- α-cristobalite SiO2(101) with 4.9 single silanols per nm², band of the Si-O stretch of OH bonded to Si (mixed with the bend of OH bonded to Si; motion of the slab's own bonds; 9 modes per cell) at the reacting site before the step O-H* + Hf(OMe)4 → O-Hf(OMe)3* + MeOH, 1.6 nm² cell: PBEsol (remark: not checked against measurements) IR band intensity per simulation cell (electric field along the surface normal) 580 km/mol